2×1-reconstructed Si0.5Ge0.5(100) with one H on each dimer atom, modified by H-to-F replacement at 0.8 per nm², recoil ejection of SiF from the surface, kick along the outward normal to the group SiF as a whole, which has 2 Si-Si and 1 Si-Ge bonds to the surface and whose Si lies 1.57 Å below the highest atom, 1.22 nm² cell at 0 K, one trajectory after a recoil of 8.598 eV | r²SCAN molecular dynamics | magnetic moment summed over the atomic spheres of the SiF at 97.3 fs: 0.19 μ_B | magnetic moment summed over the atomic spheres of the SiF at 119.8 fs: 0.24 μ_B | magnetic moment summed over the atomic spheres of the SiF at 143.8 fs: 0.27 μ_B